formula; system; theory; remark; result
dissociation step *Ru(C2H5)(CO)2 → *Ru(C2H5)(CO) + *CO on the (10-11) facet of Ru; -; harmonic transition-state theory on RPBE//rev-vdW-DF2; -; "log10 of the rate constant of the forward reaction in s⁻¹ at 200 °C 12.8; log10 of the rate constant of the forward reaction in s⁻¹ at 300 °C 12.8; log10 of the rate constant of the forward reaction in s⁻¹ at 400 °C 12.8; log₁₀(k_−1/s⁻¹), reverse step, per site with θ = 1 for each reacting adsorbate, T = 300 °C 9.7"
ring-to-chain isomerization of adsorbed C6 on Rh(211); chain-C6: a chain of bare carbon atoms, ring-C6: a ring of bare carbon atoms; harmonic transition-state theory on r2SCAN+rVV10//rev-vdW-DF2; "the same calculation in rev-vdW-DF2 missed its lab check on barriers; the slab's lower magnetic state isn't used"; "log10 of the rate constant of the forward reaction in s⁻¹ at 200 °C 6.4; log10 of the rate constant of the forward reaction in s⁻¹ at 300 °C 7.6; log10 of the rate constant of the forward reaction in s⁻¹ at 400 °C 8.5; log10 kr (s⁻¹) for the reverse reaction at 300 °C -7.9"
the reaction CH2CNCH* + O* → CH2CNC* + OH* on Ir(111); -; harmonic transition-state theory on r2SCAN+rVV10//rev-vdW-DF2; the same calculation in rev-vdW-DF2 missed its lab check on barriers; "log10 of the forward rate coefficient in s⁻¹ per surface site at 200 °C, for unit coverages of the reactants -0.2; log10 of the forward rate coefficient in s⁻¹ per surface site at 300 °C, for unit coverages of the reactants 2.1; log10 of the forward rate coefficient in s⁻¹ per surface site at 400 °C, for unit coverages of the reactants 3.8; log₁₀(k_−1/s⁻¹), reverse step, per site with θ = 1 for each reacting adsorbate, T = 300 °C 4.1"
surface dissociation step C2H5* + * → CH3CH* + H* on Al/Rh-terminated RhAl(110); -; harmonic transition-state theory on rev-vdW-DF2; this method missed its lab check on barriers; "log10 of the rate constant of the forward reaction in s⁻¹ at 200 °C 7.9; log10 of the rate constant of the forward reaction in s⁻¹ at 300 °C 8.7; log10 of the rate constant of the forward reaction in s⁻¹ at 400 °C 9.2; log₁₀(k_−1/s⁻¹), reverse step, per site with θ = 1 for each reacting adsorbate, T = 300 °C 9.0"
reaction MoF5* + Si* → MoF4* + SiF* on Si-terminated hexagonal MoSi2(10-11); -; harmonic transition-state theory on r2SCAN+rVV10//rev-vdW-DF2; "the same calculation in rev-vdW-DF2 missed its lab check on barriers; the surface itself rearranges; further bonds break past the saddle"; "log10 of the forward rate coefficient in s⁻¹ per surface site at 200 °C, for unit coverages of the reactants -0.1; log10 of the forward rate coefficient in s⁻¹ per surface site at 300 °C, for unit coverages of the reactants 2.3; log10 of the forward rate coefficient in s⁻¹ per surface site at 400 °C, for unit coverages of the reactants 3.9; log₁₀(k_−1/s⁻¹), reverse step, per site with θ = 1 for each reacting adsorbate, T = 300 °C -1.6"
CH2NCH* ⟶ CH2NC* + H* at the Ni-terminated (100) facet of δ-phase Ni2Si (lattice constants b < a < c); -; harmonic transition-state theory on RPBE//rev-vdW-DF2; -; "log10 of the rate constant of the forward reaction in s⁻¹ at 200 °C 1.8; log10 of the rate constant of the forward reaction in s⁻¹ at 300 °C 3.6; log10 of the rate constant of the forward reaction in s⁻¹ at 400 °C 4.9; log₁₀(k_−1/s⁻¹), reverse step, per site with θ = 1 for each reacting adsorbate, T = 300 °C 4.1"
Ta(NH2)(HF)F2* decomposition to Ta(NH2)F2* and HF* over the N-terminated (10-11) facet of epsilon-TaN; -; harmonic transition-state theory on rev-vdW-DF2; "this method missed its lab check on barriers; a reactant or product has no intact minimum"; "log10 of the rate constant of the forward reaction in s⁻¹ at 200 °C 11.9; log10 of the rate constant of the forward reaction in s⁻¹ at 300 °C 12.2; log10 of the rate constant of the forward reaction in s⁻¹ at 400 °C 12.4"
reaction H2O* + Br* → HBr* + OH* on the Mo(111) surface; -; harmonic transition-state theory on r2SCAN+rVV10//rev-vdW-DF2; "the same calculation in rev-vdW-DF2 missed its lab check on barriers; the saddle is mainly another motion than the bond's breaking"; "log10 of the forward rate coefficient in s⁻¹ per surface site at 200 °C, for unit coverages of the reactants -4.6; log10 of the forward rate coefficient in s⁻¹ per surface site at 300 °C, for unit coverages of the reactants -1.7; log10 of the forward rate coefficient in s⁻¹ per surface site at 400 °C, for unit coverages of the reactants 0.4; log₁₀(k_−1/s⁻¹), reverse step, per site with θ = 1 for each reacting adsorbate, T = 300 °C 11.7"